DFT results

[DFT-PBEsol] TiTaC2 [R-3m], neutral O interstitial, 28-atom cell: mean density of states in a window of roughly ±0.4 eV centred on EF = 0.283 states/eV per atom
[PBE+D3(BJ)] rhombohedral MoNbS₄ [R3m, no. 160]: mean density of states in a window of roughly ±0.4 eV centred on EF = 0.358 states/eV per atom
[DFT-PBE] Fe5Co2 [Fmmm]: mean density of states in a window of roughly ±0.4 eV centred on EF = 0.914 states/eV per atom, DOS spin polarization near EF = -20.40 %, maximum site-projected spin moment = 2.648 μB
[DFT-PBEsol] BaSrCr2O6 [Fm-3m], V substituting for Cr, 1 in 8 (remark: doubtful): mean density of states in a window of roughly ±0.4 eV centred on EF = 0.459 states/eV per atom, DOS spin polarization near EF = 15.20 %